r2SCAN+rVV10 gives the etch step H(g) → H (on the site's neighbour Si), with none of the surface's bonds parted (the first reaction of H• near the Si-Si back bond of (*O)(*Si)(*SiH)SiH; O inserted in one of its back bonds) on hydrogen-passivated Si(100)-2×1 surface with one hydrogen atom on each dimer atom (1.18 nm² cell) (remark: this method missed its lab check on barriers; another bond may react more easily; no saddle was found; semilocal DFT tends to lower or remove radicals' barriers) an activation energy Ea referenced to the path's starting point of 0.00 eV.

HSE06-D3(BJ)//r2SCAN+rVV10 with a ωB97M-V cluster correction gives the etch step (*O)2SiF2 + CF4(g) → (*O)SiF3 + *OCF3 (CF4 breaking the Si-O back bond; once the site has reacted with 1 HF) on α-cristobalite SiO2 cut along the (101) plane and hydroxylated to 4.9 Q³ Si–OH groups per nm² (1.63 nm² cell) (remark: r2SCAN+rVV10 missed its lab check on barriers) a barrier height ΔE‡ above the adsorbed pre-reaction complex of 3.32 eV, a relative TS energy (separated reactants = 0) of 3.14 eV, an energy barrier for the reverse reaction of 2.82 eV and an overall activation barrier ΔE‡ (largest uphill difference between any state and a subsequent one) of 3.32 eV.

ωB97M-V//r2SCAN+rVV10 gives the reaction N-H* + SiH2(NHtBu)2 → N-SiH2(NHtBu)* + tBuNH2 (first ligand exchange) on β-Si3N4 (0001) surface with NH2 and NH densities of 6.0 and 6.0 nm⁻², respectively (1.50 nm² cell) (remark: r2SCAN+rVV10 missed its lab check on barriers) a ΔE‡ (from the adsorbed state) of 1.63 eV, a saddle-point energy relative to the separated reactants of 0.88 eV, a ΔE‡_rev (adsorbed products) of 1.94 eV and a ΔE‡_overall, largest rise from any state to a subsequent one, desorption step included of 1.63 eV.

HSE06-D3(BJ)//r2SCAN+rVV10 predicts that the reaction GeH2* → GeH* + H* (decomposition of an adsorbed fragment; the group's H moves to a surface Ge atom that is bonded to its site) bridging neighbouring atoms of two dimers in one row (Si and Si) on Si0.5Ge0.5(001)-(2×1) at the Si in-plane lattice parameter (ε = −2.0%), otherwise clean (2.36 nm² cell) (remark: r2SCAN+rVV10 missed its lab check on barriers; a state with two lone dangling bonds may have a lower, spin-polarized form; one random arrangement of the alloy) has an E_act of 0.94 eV.